Computed values

Formula, Symmetry, Method, Net magnetic moment [μB per atom]
VU2Se6, C2/m, r2SCAN+rVV10, 0.6